When Ba2LaTaO6 (R-3) (+2% biaxial strain in the (0001) plane) is calculated with DFT (PBE), the CBM effective mass is 0.76 m0.